Simulation summary

We ran PBE0-D3(BJ) on r2SCAN+rVV10 geometries on the reaction Si-C + HF → Si-F + H-C of one molecule with one Si-C bond in hydrogenated amorphous silicon carbide (SiC:H) with 42% H (modelled as Si40C44H60) (at one 1.95 Å bond picked as typical, with the attacked Si bonded to 1 H and 3 C, and the leaving C to 4 Si at angles of 108°, 109° and 110° to the bond) (remark: the same calculation in r2SCAN+rVV10 missed its lab check on reaction energies; the glass is a bond-switching model) and found that its reaction energy relative to the gas-phase molecule and the pristine glass (negative = exothermic) is -0.61 eV.

We ran r2SCAN+rVV10//rev-vdW-DF2 on the reaction CHCHCHCHC* → CHCHCHC* + CH* on Al/Ni-terminated NiAl(110) (remark: not checked against measurements) and found that its reaction energy relative to isolated adsorbed species, without coadsorbate interactions is 0.46 eV.

We ran r2SCAN+rVV10//rev-vdW-DF2 on SiH2I2_ad → SiHI2_ad + H_ad on RhSi(011) (MnP-type, Si-terminated, axes b < a < c) (remark: not checked against measurements) and found that its reaction energy relative to isolated adsorbed species, without coadsorbate interactions is -1.56 eV.

When CH3Cl* → CH3* + Cl* on the Si/Ti-terminated C54-TiSi2(131) surface (lattice parameters a < b < c) is calculated with rev-vdW-DF2 (remark: not checked against measurements), the reaction energy relative to isolated adsorbed species, without coadsorbate interactions is -1.79 eV.

We ran RPBE//rev-vdW-DF2 on Al(C2H5)Cl* dissociation to Al(C2H5)* + Cl* on the RhAl(110) surface exposing both Al and Rh (remark: this method puts whole depositions too far uphill) and found that its reaction energy relative to isolated adsorbed species, without coadsorbate interactions is 0.01 eV.

When the reaction Si-CH3 + HCl → Si-Cl + CH4 of one molecule with one Si-CH3 bond in porous OSG (SiCOH) network of composition Si27C18O45H54 with three Si atoms for every two methyl groups (for one representative 1.84 Å Si–C bond, attacked Si coordinated by 3 O and 1 C, leaving C by 3 H and 1 Si, at 111°, 111° and 112° to the breaking bond) is calculated with r2SCAN on r2SCAN+rVV10 geometries (remark: the same calculation in r2SCAN+rVV10 missed its lab check on reaction energies; the glass is a bond-switching model), the reaction energy (relative to the gas-phase molecule and pristine glass, by-product in the gas phase, negative if exothermic) is -1.12 eV.

When the surface reaction CH2C(ads) + O(ads) → CHC(ads) + OH(ads) on Ni(111) is calculated with optB88-vdW//rev-vdW-DF2 (remark: not checked against measurements), the reaction energy relative to isolated adsorbed species, without coadsorbate interactions is 0.27 eV.

We ran r2SCAN+rVV10//rev-vdW-DF2 on the formation of COH* and H* from adsorbed CHOH on (010)-oriented ScSi with Sc/Si surface termination (Miller indices for c < a < b) (remark: not checked against measurements; the program warned about an electronic state) and found that its reaction energy relative to isolated adsorbed species, without coadsorbate interactions is 0.08 eV.

When the surface reaction MoCl5(ads) + Zn(ads) → MoCl4(ads) + ZnCl(ads) on Mo(110) is calculated with r2SCAN+rVV10//rev-vdW-DF2 (remark: this method puts whole depositions too far uphill), the reaction energy relative to isolated adsorbed species, without coadsorbate interactions is -0.68 eV.

We ran HSE06-D3(BJ)//r2SCAN+rVV10 on the reaction Si-H* + AsH3 → Si-AsH2* + H2 on Si(110), with one H on each top Si atom (1.25 nm² cell) (remark: not checked against measurements) and found that its ΔE, separated reactants → adsorbed products is -0.55 eV, its reaction energy to the fully separated products, referenced to the separated reactants is -0.49 eV and its desorption energy of the gaseous by-product is 0.06 eV.

We ran r2SCAN+rVV10//rev-vdW-DF2 on the reaction AlH(CH3)I* → AlH(CH3)* + I* on Al-terminated θ-CuAl2(001) (remark: this method puts whole depositions too far uphill) and found that its reaction energy relative to isolated adsorbed species, without coadsorbate interactions is 0.05 eV.

We ran r2SCAN+rVV10//rev-vdW-DF2 on CH2N_ads → CH2_ads + N_ads on silicon-terminated tetragonal WSi2(112) (remark: not checked against measurements; the surface itself rearranges) and found that its reaction energy relative to isolated adsorbed species, without coadsorbate interactions is -0.52 eV.